First-principles data

Sc6ZnBi2 (P-62m), neutral Zn-on-Bi antisite, 27-atom cell, from the pure elements
functional: r2SCAN+SOC
ΔEf: 1.64 eV

Al3PO7 (R3m, rhombohedral), neutral oxygen-site vacancy (2-fold site), 33-atom cell, from the pure elements
functional: MACE-MPA-0 (machine-learned potential)
ΔEf: 4.99 eV